With PBEsol, we obtain for orthorhombic NiGe2 (Cmce, orthorhombic) (structure relaxed with r2SCAN, axes chosen so that a > b > c) a ballistic-limit conductance per cross-sectional area, current crossing the (111) plane of 0.680 ×10¹⁵ S/m².
Calculations on interstitial hydrogen in amorphous gallium zinc oxide (Ga:Zn = 1:5) (model 5 (150 atoms/cell)) with r2SCAN + transition-state theory (remark: a learned potential made the glass; not checked against measurements) yield a kinetic isotope effect for diffusion, DH/DD, at 100 °C of 2.4, a kinetic isotope effect for diffusion, DH/DD, at 200 °C of 1.8, a kinetic isotope effect for diffusion, DH/DD, at 300 °C of 1.6 and a kinetic isotope effect for diffusion, DH/DD, at 400 °C of 1.5.
Calculations on polar orthorhombic (Pca21) ZrO2 with La on 12.5% of the cation sites and F on 6.25% of the anion sites (unstressed, one Zr28La4O60F4 special quasi-random structure, single-domain, long axis labelled 1, positive 3 along the polarization relative to the fluorite parent phase) with r2SCAN+rVV10 (remark: not checked against measurements) yield a stiffness coefficient C44 of 78 GPa, a stiffness coefficient C55 of 73 GPa and a stiffness coefficient C66 of 96 GPa.
With CCSD(T)//ωB97X-D3(BJ), we obtain for dissociative ionization of gas-phase IrO2Br2 by electron impact to give IrOBr2⁺ + O + 2e⁻ (remark: not checked against measurements; some of this molecule's thresholds have a large triples correction) a thermodynamic threshold (T = 0 K) of 12.49 eV.
With HSE06-D3(BJ)//r2SCAN+rVV10, we obtain for the reaction [CH3S]* + MoCl5 → Cl* + [CH3S]MoCl4 at a full inhibitor layer of methanethiol (bound by MeSH + OH* → CH3S* + H2O; 4.5 per nm²), less one molecule per cell, on a-Al2O3 (7.2 OH/nm²) (simulation cell cross-section 1.11 nm²) (remark: not checked against measurements; an unconfirmed saddle; one patch of a glass that a learned potential made; the slab has a lower form) an apparent barrier (transition state vs. separated reactants) of -1.53 eV and a barrier height measured from the adsorbed state of 0.42 eV.
With r2SCAN, we obtain for a Zn atom (bonded to 4 O; 3.44 Å from the defect) at interstitial H (charge -1; as H on metal; nearest metals In at 1.8 Å, Zn at 2.2 Å, Zn at 2.5 Å, Zn at 3.2 Å and In at 3.3 Å) in amorphous In-Ga-Zn-O (In:Ga:Zn = 5:1:6) (remark: not checked against measurements; a learned potential made the glass; usually not the lowest form at this charge; without the cell's charged background, about 0.2 eV higher per unit of positive charge; with the core hole its sign may differ) an initial-state chemical shift of the Zn 1s binding energy from its mean in the defect-free film of 0.47 eV and an initial-state zinc 1s core-electron binding energy minus that of the same atom without the defect of 0.25 eV.
With CCSD(T)//ωB97X-D3(BJ), we obtain for the gas-phase dissociative electron attachment e⁻ + SiMe3Cl → SiMe2Cl + CH3⁻ (remark: not checked against measurements) a thermodynamic threshold (T = 0 K) of 3.91 eV.
With r2SCAN with HSE06 band edges, we obtain for the point defect Cu_{i} in ceria (CeO2) (remark: a lower state may be missing; such peaks were too low in GaN) a peak photon energy emitted if electron capture by the +2 charge state is radiative of 1.49 eV.
Calculations on the gas-phase EI fragmentation pathway As(SH)2 + e⁻ → [As(SH)]⁺ + SH + 2e⁻ with PBE0-D3(BJ)//ωB97X-D3(BJ) (remark: not checked against measurements) yield a thermodynamic threshold (T = 0 K) of 10.81 eV.
Calculations on the gas-phase dissociation BCl(NEtMe) → BCl + NEtMe with PBE0-D3(BJ)//ωB97X-D3(BJ) (remark: not checked against measurements) yield a BDE at 0 K of 3.86 eV.
Calculations on gaseous TaO(OMe)⁻ (doublet, anion of: methoxooxotantalum) with ωB97X-D3(BJ) yield a ZPVE of 1.179 eV, an ω_min (harmonic) of 53 cm⁻¹ and a highest vibrational frequency in the harmonic approximation of 3043 cm⁻¹.
Calculations on the Σ19 (116)[1-10] symmetric tilt grain boundary in CsCl-type IrAl with PBEsol + SOC + Landauer transport (remark: the same calculation in r2SCAN missed its lab check on pure metals' clean boundaries) yield a specific resistance (resistance × area) of 5.23 fΩ m², an electron reflection coefficient R (mean) of 62.4 % and a Landauer conductance per unit cross-sectional area of 0.1193 ×10¹⁵ S/m².
With PBEsol, we obtain for t-phase ZrO2 (space group P42/nmc) with 6.25 cation% Ba and 6.25 cation% Mo (zero stress, one Zr28Ba2Mo2O64 special quasirandom structure (SQS)) (remark: not checked against measurements; the tetragonal cell is distorted, and is tetragonal only on average) an average high-frequency dielectric constant ε∞ of 5.62.
With a collision-limit estimate on ωB97M(2)//PBE0-D3(BJ), we obtain for the gas-phase reaction MgCl(OiPr) → MgCl + OiPr (remark: not checked against measurements) a log10 of the upper limit to the high-pressure-limit rate constant (s⁻¹) at 200 °C of -24.8, a log10 of the upper limit to the high-pressure-limit rate constant (s⁻¹) at 300 °C of -17.3 and a log10 of the upper limit to the high-pressure-limit rate constant (s⁻¹) at 400 °C of -12.0.
With PBEsol on HSE06 geometries, we obtain for a vacancy of N in wurtzite AlN (P63mc) (charge -2, spin 1/2, about Cs symmetry) a summed spin population Σρ(Al) of 0.71 electrons and a summed spin population Σρ(N) of 0.29 electrons.
Calculations on V_O with 2 added H near the a-HfO2/a-InGa3Zn2O8 interface (distance from interface 1 into the amorphous InGa3Zn2O8: 2.5 Å) with r2SCAN (remark: one site in one model; one charge is only metastable; the glass itself may hold the carrier; the passivant doesn't stay bonded at the defect; includes a wider rearrangement of the stack; the same calculation in HSE06 missed its lab check) yield a defect level (+4/+2) above EV of a-InGa3Zn2O8 of 1.87 eV.